DFT results

Q: What does optB88-vdW//rev-vdW-DF2 give for the reaction Rh(acac)(CO)2(g) → Rh(s) + CH2C(OH)CHCO(g) + 1/2 C2H2(g) + 2 CO(g) + H2(g) (acac: acetylacetonate) (remark: this method missed its lab check, putting depositions too far uphill)?
A: The reaction energy without zero-point or thermal corrections is 5.03 eV, the reaction Gibbs energy at 200 °C with all gaseous species at partial pressures of 1 bar is 2.15 eV, the reaction Gibbs energy at 300 °C with all gaseous species at partial pressures of 1 bar is 1.63 eV and the reaction Gibbs energy at 400 °C with all gaseous species at partial pressures of 1 bar is 1.12 eV.

Task: estimate the r2SCAN on HSE06 geometries result for a substitutional Os impurity at the Ga site (Os_{Ga}) in GaAs (charge 0, spin 1/2, about C3v symmetry, nucleus: As with 1 Os at 2.38 Å and 3 Ga at 2.46 to 2.49 Å, 2.38 Å from the atom with the most spin, mean of 3 alike) (remark: sensitive to the k-mesh; rough, as it's sensitive to the k-mesh; the isotropic part lacks core polarization; in a test radical the isotropic part was over 25% off the all-electron value).
Answer: ⁷⁵As isotropic hfcc -13.5 MHz and ⁷⁵As dipolar hyperfine coupling A_dip (A∥ = A_iso + 2A_dip) -3.16 MHz

Q: What does r2SCAN+rVV10 give for WSSe bilayer on the AbA BcB-to-AbA CaC sliding path, upper layer Se-W-S and lower layer S-W-Se (bottom to top) (under a vertical pressure of 2 GPa, sites lettered from the bottom, anions in capitals) (remark: not checked against measurements)?
A: The lattice constant set equal to that of the freestanding monolayer is 3.237 Å, the magnitude of the electrostatic potential step across a lone WSSe layer on this lattice is 0.716 V, the change in the vacuum-to-vacuum electric potential difference, top minus bottom is 115.2 mV, the half the magnitude of the change in 2D out-of-plane polarization on switching is 0.510 pC/m, the sliding barrier ΔE is 23.42 meV per unit cell and the interlayer slip barrier per unit interface area is 2.581 meV Å⁻².

Task: estimate the rev-vdW-DF2 result for an ordered monolayer of the sulfonic acid C18H38O3S (R-SO3H → RSO3* + ½ H2, R = octadecyl) on bare Al(111) surface (4.15 molecules per nm², 2 per cell).
Answer: number of gauche defects in the chains 0 per cell, number of adsorbate–surface bonds averaged over the molecules 2 per molecule and average distance from the adsorbate's O to the surface Al atoms it is bonded to 1.96 Å

Q: What does r2SCAN meta-GGA give for Be-substituted 4H-SiC (P63mc, dopant concentration 7.6×10²⁰ cm⁻³, 1.56% of C positions) (periodic array of neutral dopants, site beside 4 Si (quasi-cubic), at the undoped r2SCAN lattice, site symmetry 3m, no spin-orbit coupling) (remark: not checked against measurements; another form is close in energy, and other methods may prefer it; the valence band edge is ill-defined)?
A: The theoretical band centre of the minority-spin Be p impurity band in the band gap above the VBM is 0.77 eV, the theoretical minority-spin Be p gap-level bottom above the VBM is 0.66 eV, the theoretical top of the spin-minority Be p states within the gap relative to the valence band maximum is 0.87 eV, the percent occupancy of the minority-spin Be p level in the forbidden gap is 100 % and the Be projection of the minority-spin Be p-like in-gap band is 28 %.

Q: What does HSE06 hybrid DFT give for Cr on Al's site in zinc-blende AlAs in F-43m (net spin 3 μB at charge 0 and 4 μB at charge -1) (remark: such barriers missed their lab check, and real ones can be far lower)?
A: The Eb (Marcus), electron capture, q = 0 is 1.10 eV and the hole capture barrier from Marcus theory (initial charge state -1) is 0.84 eV.

Q: What does ωB97M-V//r2SCAN+rVV10 give for the ligand transfer F* + HI → I* + HF, which hands I to a top Ga atom (originally bonded to 5 F) on GaF3(01-12) (5-fold-coordinated site) (2.01 nm² cell) (remark: r2SCAN+rVV10 missed its lab check on barriers; a barrierless path may exist; a lower path may exist; the product has a lower form; the saddle may be that of another motion)?
A: The max_(i<j) (Ej − Ei) along the reaction path, including desorption is 1.42 eV.

Q: What does r2SCAN+rVV10 give for the band of the wag of H bonded to Ru and Si (the higher in wavenumber of 2 such; one mode per cell) at the reacting site before the step SiH3* → SiH2* + H* (earlier: SiH4 dissociates at its bond to H) on clean Ru(0001) surface (1.0 nm² cell) (remark: such values missed their lab check in r2SCAN+rVV10; other bonds also changed, which the equation doesn't show)?
A: The harmonic frequency is 393 cm-1 and the harmonic wavenumber after deuteration (H → D) is 283 cm-1.